First-principles data

Task: estimate the HISS result for O vacancy in the vicinity of the a-In₃GaZn₂O₈/a-HfO₂ interface (at a depth of 1.1 Å in amorphous HfO₂ from interface 1, with 2 Hf and 1 Zn nearest neighbors) (remark: one site in one model; one charge is only metastable; a lower structure may be missing; the same calculation in HSE06 missed its lab check).
Answer: transition level above valence band of amorphous In3GaZn2O8 (+2/0) 3.64 eV